Simulation summary

Q: What does hybrid DFT (HSE06) give for niobium at the hafnium position neighboring interstitial nitrogen in m-HfO2 (remark: Nb_Hf–N_i(-2) can rearrange into a lower defect; Nb_Hf–N_i can rearrange into a lower defect)?
A: The total magnetization for charge state q = -2 is 0 Bohr magnetons.